Simulation summary

ωB97M-V//ωB97X-D3(BJ) gives the gas-phase ion-pair formation e⁻ + SOBr2 → SBr2⁺ + O⁻ + e⁻ (remark: not checked against measurements) a 0 K thermochemical threshold energy of 11.82 eV.
r2SCAN-D4//ωB97X-D3(BJ) gives the gas-phase dissociative ionization e⁻ + Nb(NMe2)5 → Nb(NMe2)4⁺ + NMe2 + 2 e⁻ (remark: not checked against measurements) a 0 K thermochemical threshold energy of 6.82 eV.